Computed values

r²SCAN predicts that SrBrO2(ClO2) in Cm, #8 has a high-frequency dielectric constant ε∞ of 3.34, a lowest zone-center optical phonon frequency of 65 1/cm and a highest Γ-point phonon frequency including LO–TO splitting of 840 1/cm. HSE06 gives Rb2SbCl2F3 in Cmc2_1, #36 a calculated E_gap of 5.45 eV. PBEsol against the same mixture gives ordered NaMgBr1.5Cl1.5 in R3, #146 (compare: mixture) an E(compound) − E(competing-phase mixture) in PBEsol of 53 meV atom⁻¹. HSE06 predicts that Na2Li2Cu2Se3 in I4mm, #107 has a magnetic moment of 0.00 μ_B/atom. r2SCAN+rVV10 predicts that LaAc2In in P4/mmm, #123 (remark: the magnetic order is undecided) has a largest atomic magnetic moment of 0.17 μ_B, a μ0M of 0.00 T, a magnitude of the spin polarization at the Fermi level of 0.0 % and an energy advantage of parallel spin alignment over the best alternative arrangement of -2 meV per magnetic atom. PBEsol gives Sb2S3 in P2_1/m, #11 a ρ_calc of 4.70 g/cm^3. Experimentally, Sb2S3 (Pnma) has a density of 4610 kg/m³. HSE06 predicts that GeIBr in Pmmn, #59 has a calculated E_gap of 2.11 eV. r2SCAN+rVV10 gives AuScS2 in R-3m, #166 a pressure coefficient of the mean refractive index of 22.63 10⁻³ per GPa, a largest longitudinal-mode acousto-optic figure of merit of 38.36 10⁻¹⁵ s³/kg and a largest Brillouin scattering figure of merit n⁷p²/ρv of 1276 10⁻⁹ m² s/kg. anisotropic Eliashberg theory in PBEsol predicts that Y3Ge5 in P-62m has an anisotropic Eliashberg Tc of 2.4 K. r²SCAN predicts that Ti2WC2N in P6_3/mmc, #194 has a ρ_calc of 8.86 g/cm^3, a decomposition energy ΔEd (compound minus competing phases) of 37 meV atom⁻¹, a cohesive energy of 7.25 eV per atom and an electronic DOS g(EF) of 0.50 per eV per atom. r2SCAN+rVV10 predicts that CaIn2Te4 in I-42m, #121 has a ΔEf of -0.73 eV per atom. PBEsol predicts that Sr2PdAg3 in Cm, #8 has a ρ(300 K) for 8 nm × 8 nm wire of 28.0 uOhm cm.